Calculations on La3AgSnSe7 [P63] with r²SCAN+rVV10 and r²SCAN yield a square of the largest thickness-shear coupling factor k of 6.9 %, a maximum effective transverse piezoelectric stress constant of a clamped thin film of 0.82 C/m2 and a largest energy harvesting figure of merit e31,f²/ε of 4.0 GPa.
Calculations on copper manganese indium telluride (CuMnInTe3) [Cm] with r²SCAN+rVV10 and PBEsol+U yield a square of the largest thickness-shear coupling factor k of 0.2 %, a maximum effective transverse piezoelectric stress constant of a clamped thin film of 0.09 C/m2 and a largest energy harvesting figure of merit e31,f²/ε of 0.08 GPa.